[r²SCAN] GaSb (P42/mnm), (001) surface, 6.5 Å film: ionization energy = 4.89 eV; vs experimental value: GaSb (F-43m): ionisation energy = 4.76 eV
[LDA] Zr4Zn6Al3Sn3 (Fmmm) (remark: doubtful: it includes the strain energy of another functional's geometry): Zr₂Zn₃Al₃–Zr₂Zn₃Sn₃ mixing energy (Pmmm endmembers as reference) = -29.31 meV per atom
[GAM] InZr₂Mg (P4/mmm), substitutional zinc impurity at the indium site, 1 in every 8 substituted: density of states within about 0.4 eV of the Fermi energy = 0.892 states/eV per atom
[r²SCAN] PtCa₂Si (R3m), substitutional iridium impurity at the platinum site, 1 in every 7 substituted: a = 4.159 angstrom, c lattice constant = 22.87 angstrom, average distance from the dopant site to its 3 nearest neighbors = 2.356 angstrom, atomic volume change ΔΩ/Ω0 = -0.535 %
[MS-PBEl] (010) B₅PAs₂Sb₂ surface (Imm2), 3.5 Å thick (remark: doubtful): workfunction = 4.14 eV
[mBEEF] As₂Sb₂Te₃ (C2/m): density of states within about 0.4 eV of the Fermi energy = 0.174 states/eV per atom
[HSE] 4H-CrBaO₃ (P6₃/mmc), neutral barium vacancy (site 1 of 2), 40-atom host supercell (remark: not the ground state; doubtful: the average over energy may be far from the value at the Fermi level itself, and can even change the other way): density of states within about 0.4 eV of the Fermi energy = 0.085 states/eV per atom
[r²SCAN+rVV10] VNi (P4/nmm), Au substituting for Ni, 1 in 16: density of states within about 0.4 eV of the Fermi energy = 0.884 states/eV per atom
[HSE] gadolinium diboride, (11-20)-oriented film, approximately 8 Å thick, with Hf on the outermost Gd sites: workfunction = 4.12 eV
[r²SCAN] (001) VTiO₄ surface (C2/m), 12.3 Å thick: maximum spin magnetic moment on a single atom = 0.769 μ_B
[HSE] (100) AuSrP surface (I-4m2), 6.4 Å thick: workfunction = 3.47 eV
[LDA] Mg3CdZnS3Se2 (Cm) (remark: doubtful: it includes the strain energy of another functional's geometry): formation enthalpy = -1.06 eV atom⁻¹